Formula & System & Theory & Remark & Result \\
\hline
elementary step CCHCH$_2$CCCH$_2$CH$_2$CO* + O* → CCHCHCCCH$_2$CH$_2$CO* + OH* on Ru(0001) & - & harmonic transition-state theory on rev-vdW-DF2 & this method missed its lab check on barriers & log10 of the forward rate constant in s⁻¹ at 200 °C, per site at unit coverages -0.8; log10 of the forward rate constant in s⁻¹ at 300 °C, per site at unit coverages 1.7; log10 of the forward rate constant in s⁻¹ at 400 °C, per site at unit coverages 3.4; log10 of the reverse rate coefficient in s⁻¹ per surface site at 300 °C, for unit coverages of the reacting species 4.9 \\
reaction MoH2Cp2* + H* → MoH2(Cp)* + CpH* on Mo(110) precovered with 11.4 H per nm² & A = 1.75 nm² & harmonic transition-state theory on optB88-vdW//rev-vdW-DF2 & the same calculation in rev-vdW-DF2 missed its lab check on clean surfaces' barriers; an adsorbed state may be short-lived; the barrier may be far too high, as the path may not begin at the reactant's lowest pose; the barrier may be too low, as DFT didn't follow the whole path; DFT didn't follow the whole path; may be too fast, as any rise to the separated fragments isn't counted & log10 of the forward rate constant in s⁻¹ at 200 °C, per site at unit coverages -5.3; log10 of the forward rate constant in s⁻¹ at 300 °C, per site at unit coverages -2.1; log10 of the forward rate constant in s⁻¹ at 400 °C, per site at unit coverages 0.2 \\
*CHCHCHC → *CCHCHC + *H over Rh(111) & - & harmonic transition-state theory on rev-vdW-DF2 & this method missed its lab check on barriers & log10(k$_f$/s⁻¹) at 200 °C 10.8; log10(k$_f$/s⁻¹) at 300 °C 11.2; log10(k$_f$/s⁻¹) at 400 °C 11.5; log10 of the reverse rate coefficient in s⁻¹ per surface site at 300 °C, for unit coverages of the reacting species 8.2 \\
decomposition of surface-bound HCHO to surface-bound CH$_2$ and O on Ir(111) with 13.6 coadsorbed F atoms per nm² & A = 1.03 nm² & harmonic transition-state theory on RPBE//rev-vdW-DF2 & the barrier may be too high, as the path starts above the reactants' lowest state & log10(k$_f$/s⁻¹) at 200 °C -5.7; log10(k$_f$/s⁻¹) at 300 °C -2.6; log10(k$_f$/s⁻¹) at 400 °C -0.3; log10 of the reverse rate coefficient in s⁻¹ per surface site at 300 °C, for unit coverages of the reacting species 11.7 \\